hexagonal Ga2S3 in P61, holes | r²SCAN + spin-orbit coupling | Seebeck coefficient at 600 K (doping 1e+18 per cm³): 703 μV/K | Seebeck coefficient at 600 K (doping 1e+19 per cm³): 505 μV/K | Seebeck coefficient at 600 K (doping 1e+20 per cm³): 308 μV/K | Seebeck coefficient at 600 K (doping 1e+21 per cm³): 118 μV/K
triclinic ZnIn$_{2}$Se$_{2}$S$_{2}$ in No. 1, conduction electrons | HSE06 + spin-orbit coupling | Seebeck coefficient at 600 K (doping 1e+18 per cm³): -372 μV/K | Seebeck coefficient at 600 K (doping 1e+19 per cm³): -186 μV/K | Seebeck coefficient at 600 K (doping 1e+20 per cm³): -59 μV/K
triclinic SrAlSi$_{5}$O$_{2}$N$_{7}$ in No. 1, holes in the valence band | HSE06 + spin-orbit coupling | Seebeck coefficient at 600 K (doping 1e+18 per cm³): 690 μV/K | Seebeck coefficient at 600 K (doping 1e+19 per cm³): 492 μV/K | Seebeck coefficient at 600 K (doping 1e+20 per cm³): 296 μV/K | Seebeck coefficient at 600 K (doping 1e+21 per cm³): 119 μV/K
monoclinic LaSe$_{2}$ in No. 14, holes in the valence band | HSE06 + spin-orbit coupling | Seebeck coefficient at 600 K (doping 1e+18 per cm³): 616 μV/K | Seebeck coefficient at 600 K (doping 1e+19 per cm³): 426 μV/K | Seebeck coefficient at 600 K (doping 1e+20 per cm³): 228 μV/K | Seebeck coefficient at 600 K (doping 1e+21 per cm³): 47 μV/K
hexagonal NdAuGe in No. 186, conduction electrons | r²SCAN + spin-orbit coupling (remark: The undoped crystal's own electrons and holes change the coefficient by 10 μV/K or more up to 10²¹ per cm³ at 300 K, up to 10²¹ at 600 K and up to 10²¹ at 900 K, and the second set's often at heavier doping and lower temperature too. Those values hang on the overlap, and on giving electrons and holes the same relaxation time. r2SCAN can close a real gap) | Seebeck coefficient at 600 K (doping 1e+18 per cm³): -13 μV/K | Seebeck coefficient at 600 K (doping 1e+19 per cm³): -13 μV/K | Seebeck coefficient at 600 K (doping 1e+20 per cm³): -14 μV/K | Seebeck coefficient at 600 K (doping 1e+21 per cm³): -24 μV/K
monoclinic Ba$_{2}$SrWO$_{6}$ in No. 12, conduction electrons | HSE06 + spin-orbit coupling | Seebeck coefficient at 600 K (doping 1e+18 per cm³): -654 μV/K | Seebeck coefficient at 600 K (doping 1e+19 per cm³): -457 μV/K | Seebeck coefficient at 600 K (doping 1e+20 per cm³): -269 μV/K | Seebeck coefficient at 600 K (doping 1e+21 per cm³): -113 μV/K
trigonal Ca$_{3}$P$_{6}$O$_{6}$N$_{8}$ in No. 147, conduction electrons | HSE06 + spin-orbit coupling | Seebeck coefficient at 600 K (doping 1e+18 per cm³): -566 μV/K | Seebeck coefficient at 600 K (doping 1e+19 per cm³): -369 μV/K | Seebeck coefficient at 600 K (doping 1e+20 per cm³): -189 μV/K | Seebeck coefficient at 600 K (doping 1e+21 per cm³): -84 μV/K
MgCdTe2 in Pmn21, electrons | HSE06 + spin-orbit coupling | Seebeck coefficient at 600 K (doping 1e+18 per cm³): -349 μV/K | Seebeck coefficient at 600 K (doping 1e+19 per cm³): -166 μV/K | Seebeck coefficient at 600 K (doping 1e+20 per cm³): -53 μV/K